DFT results

According to r2SCAN+D3(BJ), GaAl2As3 (space group Cm) (Cm order with 44% unlike pairs) (remark: doubtful: it includes the strain energy of another functional's geometry) has an energy difference ΔE with respect to the Cm arrangement having 39% dissimilar-atom pairs of 0.207 meV per atom.